Calculated properties

BaInAlTe$_{4}$ in No. 125 / HSE06 / optical dielectric constant: 6.66 / real part of the refractive index: 2.58 / double refraction: 0.330 / sub-gap reflectivity R: 0.195 / clamped-ion polarisability: 40.5 Å³ per formula unit
Ba$_{5}$Ga$_{4}$Te$_{4}$S$_{7}$ in No. 44 / r2SCAN and r2SCAN+rVV10 / optical dielectric constant: 5.94 / ionic part of the relative permittivity: 6.15 / real part of the refractive index: 2.44 / double refraction: 0.272 / sub-gap reflectivity R: 0.175 / clamped-ion polarisability: 87.5 Å³ per formula unit
SrAl2O(BO3)2 in R32 / r²SCAN / optical dielectric constant: 2.37 / ionic part of the relative permittivity: 2.91 / real part of the refractive index: 1.54 / double refraction: 0.068 / sub-gap reflectivity R: 0.045 / clamped-ion polarisability: 12.5 Å³ per formula unit
Nd$_{2}$Ta$_{2}$O$_{7}$Cl$_{2}$ in No. 12 / r²SCAN / optical dielectric constant: 4.52 / ionic part of the relative permittivity: 19.2 / real part of the refractive index: 2.13 / double refraction: 0.076 / sub-gap reflectivity R: 0.130 / clamped-ion polarisability: 24.7 Å³ per formula unit
CuGa$_{2}$AsS$_{2}$ in No. 119 / HSE06 / optical dielectric constant: 7.74 / real part of the refractive index: 2.78 / double refraction: 0.019 / sub-gap reflectivity R: 0.222 / clamped-ion polarisability: 19.8 Å³ per formula unit
C$_{2}$H$_{10}$As$_{2}$N$_{2}$O$_{4}$ in No. 15 / r2SCAN and r2SCAN+rVV10 / optical dielectric constant: 2.86 / ionic part of the relative permittivity: 2.90 / real part of the refractive index: 1.69 / double refraction: 0.105 / sub-gap reflectivity R: 0.066 / clamped-ion polarisability: 17.6 Å³ per formula unit
CaBiO$_{3}$ in No. 146 / r²SCAN / optical dielectric constant: 4.69 / ionic part of the relative permittivity: 17.1 / real part of the refractive index: 2.17 / double refraction: 0.232 / sub-gap reflectivity R: 0.136 / clamped-ion polarisability: 9.79 Å³ per formula unit
BiMgVO$_{5}$ in No. 14 / HSE06 / optical dielectric constant: 3.94 / real part of the refractive index: 1.99 / double refraction: 0.230 / sub-gap reflectivity R: 0.109 / clamped-ion polarisability: 13.2 Å³ per formula unit
YMnCrO6 in P-31c / r2SCAN+U and HSE06 (remark: has imaginary modes) / optical dielectric constant: 6.48 / real part of the refractive index: 2.55 / double refraction: 0.550 / sub-gap reflectivity R: 0.190 / clamped-ion polarisability: 15.6 Å³ per formula unit / wavenumber of the highest-lying longitudinal polar phonon: 752 cm-1
Ruddlesden-Popper Ba2SnO4 in I4/mmm / HSE06 / optical dielectric constant: 3.81 / real part of the refractive index: 1.95 / double refraction: 0.024 / sub-gap reflectivity R: 0.104 / clamped-ion polarisability: 13.3 Å³ per formula unit
DyCl3 in Cmcm / HSE06 / optical dielectric constant: 3.49 / real part of the refractive index: 1.87 / double refraction: 0.172 / sub-gap reflectivity R: 0.092 / clamped-ion polarisability: 10.2 Å³ per formula unit
Sc3AlO6 in R-3 / HSE06 / optical dielectric constant: 3.74 / real part of the refractive index: 1.93 / double refraction: 0.014 / sub-gap reflectivity R: 0.101 / clamped-ion polarisability: 12.5 Å³ per formula unit